Formula, Space group, Case, Method, Remark, Result
TaCo4Al3, No. 139, "Ga at the Al position (Ga(Al)) (site 2 of 2), 1 out of 12", DFT-r2SCAN, -, unit-cell edge length a 4.108 Å; unit-cell parameter c 11.58 Å; mean distance between the dopant and its 8 nearest neighbours 2.501 Å; relative variation of the volume per atom 0.100 %
Fe2TlSe2, No. 139, "Cu at the Fe position (Cu(Fe)), 1 out of 10", DFT-r2SCAN, "doubtful: the cells may differ in a second way, such as a distortion that only some of them made, so their differences needn't come from the stated change", unit-cell edge length a 3.852 Å; unit-cell parameter c 14.73 Å; mean distance between the dopant and its 8 nearest neighbours 2.676 Å; relative variation of the volume per atom 0.851 %
CsKTe, No. 129, -, DFT-r2SCAN, -, unit-cell edge length a 5.591 Å; unit-cell parameter c 9.192 Å; density 3.463 g/cm^3; nearest-neighbor distance averaged over all atoms 3.601 Å; mean nearest-neighbour (NN) distance of tellurium for a coordination number of 9 3.811 Å
Zn6S3Se2Te, No. 156, -, DFT-HSE06, -, unit-cell edge length a 3.985 Å; unit-cell parameter c 19.57 Å